Si substituting for Ni at the coincidence interface of Si-terminated NiSi2(111) with Ti-terminated TiN(111), substituting on the most compressed Ni site, one antisite atom per 0.88 nm², matched at 7:12 surface cells, rotated by 10.9°, TiN strained by -2.8% and -2.8%
functional: r2SCAN meta-GGA
remark: not checked against measurements; an idealized interface, with no sites tried inside the TiN; the antisite atom relaxes over 1 Å off that site
solute segregation energy, referenced to a substitutional site in bulk NiSi2 (negative values favour segregation): -0.22 eV

Cl_Ni substitutional defect at the Σ5 (310)[001] symmetric tilt GB in NiSi2 (fluorite), A = 0.92 nm² per solute
functional: r2SCAN meta-GGA
remark: not checked against measurements; the solute relaxes over 1 Å off that site
E_seg,min (from a substitutional site in bulk NiSi2, negative if bound): -3.21 eV